Simulation summary

When PaTiO$_{4}$Cl (C2/m) is calculated with r²SCAN, the splitting of the top two valence bands is 0.08 eV.
We ran r²SCAN on Sm3Tb5N8 (R-3m) and found that its volume is 15.4 A^3/atom.
When Sr2NpS4 (Pbam) is calculated with HSE, the computed direct gap E$_{g}$^dir is 2.53 eV.
We ran r²SCAN on Ti$_{3}$Ni$_{5}$ (P4/mmm) and found that its interband contribution to ε$_{2}$ at 3 eV is 31 and its interband contribution to ε$_{2}$ at 5 eV is 10.
When K$_{4}$Pm$_{3}$AcO$_{8}$ (R-3m) is calculated with r²SCAN, the in-plane (ab) electron effective mass is 0.76 m_0 and the effective mass of electrons along the crystallographic c axis is 0.70 m_0.
We ran r2SCAN+rVV10 on Ba4Cr2US9 (P321) and found that its formation energy per atom is -1.98 eV per atom.
We ran r2SCAN+rVV10 on BaSr$_{2}$MgI$_{8}$ (P2/m) and found that its nearest-neighbour Mg–I distance is 2.92 Å, its nearest-neighbour Sr–I distance is 3.26 Å and its nearest-neighbour Ba–I distance is 3.38 Å.
When Cm$_{2}$WN$_{4}$ (Fddd) is calculated with r²SCAN, the mean net Bader charge per curium atom is 1.94 e, the average QTAIM charge of W is 2.38 e and the average QTAIM charge of N is -1.56 e.
We ran HSE on KTlFe$_{2}$Cl$_{8}$ (C2/m) and found that its computed direct gap E$_{g}$^dir is 3.37 eV and its computed band gap with SOC is 3.29 eV.
We ran r²SCAN on CaMg$_{8}$Ga$_{4}$ (I4/mmm) and found that its formation energy per atom is -0.17 eV per atom.
When Ba2OsOF6 (Cc) is calculated with r²SCAN, the volume is 15.7 A^3/atom.
When SrPd$_{4}$Zn$_{2}$Al (R-3m) is calculated with r²SCAN, the spectral width of the indefinite-permittivity range is 0.00 eV and the average interband ε₂ between 800 and 2500 nm is 31.
We ran r²SCAN on Ca$_{2}$LaGa$_{3}$ (Cmmm) and found that its density of states at the Fermi level is 0.42 per eV per atom.
We ran r2SCAN+rVV10 on C24H16Mo3N4O9 (C2) and found that its average QTAIM charge of N is -1.35 e, its average QTAIM charge of H is 0.11 e, its average QTAIM charge of Mo is 2.74 e, its average QTAIM charge of C is 0.17 e and its average QTAIM charge of O is -0.96 e.
We ran r²SCAN on Sr$_{2}$PuNbO$_{6}$ (C2/m) and found that its valence-band effective DOS at 300 K is 4.7e+20 per cm³ and its separation of the two highest valence bands in the VBM spin channel is 0.04 eV.
We ran r²SCAN on Ta$_{3}$MoCo$_{2}$ (Fmm2) and found that its NN Co–Co separation is 2.45 Å, its nearest-neighbour Ta–Co distance is 2.56 Å and its nearest-neighbour Mo–Co distance is 2.60 Å.